Simulation summary

Formula & Case & Theory & Remark & ⁶⁷Zn quadrupole coupling constant (C_Q) [MHz] \\
\hline
amorphous In-Zn oxide (In:Zn = 1:2) & Zn atom (bonded to 4 O and 1 H; to 4 O without the defect; 1.87 Å from the defect) at an O vacancy holding one H (charge +1; as H on metal; the missing O was bonded to 3 In and 2 Zn; nearest metals Zn at 1.9 Å, In at 2.1 Å, In at 2.5 Å, In at 2.7 Å and Zn at 2.7 Å) & LAK on r2SCAN geometries & such values missed their lab check; a learned potential made the glass & -28.8 \\